First-principles data

| compound | space group | functional | result |
|---|---|---|---|
| UCrAcO6 | No. 163 | r2SCAN+U | electron density-of-states effective mass 22 m0; NC (300 K) 2.5e+21 cm^-3; splitting between the lowest CB and the next like-spin CB 0.02 eV; hole mass 4.9 m0; valence-band density-of-states effective mass 7.9 m0; effective valence band density of states (300 K) 5.6e+20 cm^-3 |
| Gd2SnS5 | Pbam | DFT (r2SCAN) | electron density-of-states effective mass 0.25 m0; NC (300 K) 3.1e+18 cm^-3; splitting between the lowest CB and the next like-spin CB 1.06 eV; hole mass 1.0 m0; valence-band density-of-states effective mass 1.6 m0; effective valence band density of states (300 K) 5e+19 cm^-3 |
| MnNiO2F2 | No. 13 | r2SCAN+U | electron density-of-states effective mass 11 m0; NC (300 K) 9.1e+20 cm^-3; splitting between the lowest CB and the next like-spin CB 0.00 eV; hole mass 8.6 m0; valence-band density-of-states effective mass 17 m0; effective valence band density of states (300 K) 1.7e+21 cm^-3 |
| ThCaLi2Cl8 | No. 2 | r2SCAN+rVV10 | electron density-of-states effective mass 22 m0; NC (300 K) 2.6e+21 cm^-3; energy separation to the next conduction band 0.04 eV; hole mass 7.6 m0; valence-band density-of-states effective mass 8.3 m0; effective valence band density of states (300 K) 6e+20 cm^-3 |
| V3WP6O24 | No. 1 | r2SCAN+U | electron density-of-states effective mass 12 m0; NC (300 K) 1e+21 cm^-3; splitting between the lowest CB and the next like-spin CB 0.01 eV; ΔE from CBM to opposite-spin CBM 0.73 eV; hole mass 31 m0; valence-band density-of-states effective mass 12 m0 |
| Ce2O2BrCl | P4mm | r2SCAN+U | electron density-of-states effective mass 1.1 m0; NC (300 K) 3.1e+19 cm^-3; splitting between the lowest CB and the next like-spin CB 0.12 eV; ΔE from CBM to opposite-spin CBM 0.51 eV; hole mass 14 m0; valence-band density-of-states effective mass 7.6 m0 |
| FeCoYO5 | No. 14 | r2SCAN+U | electron density-of-states effective mass 12 m0; NC (300 K) 1e+21 cm^-3; splitting between the lowest CB and the next like-spin CB 0.00 eV; hole mass 1.4 m0; valence-band density-of-states effective mass 2.0 m0; effective valence band density of states (300 K) 6.9e+19 cm^-3 |
| Eu2CsI5 | No. 14 | r2SCAN+rVV10 | electron density-of-states effective mass 0.69 m0; NC (300 K) 1.4e+19 cm^-3; splitting between the lowest CB and the next like-spin CB 0.09 eV; ΔE from CBM to opposite-spin CBM 0.43 eV; valence-band density-of-states effective mass 37 m0; effective valence band density of states (300 K) 5.6e+21 cm^-3 |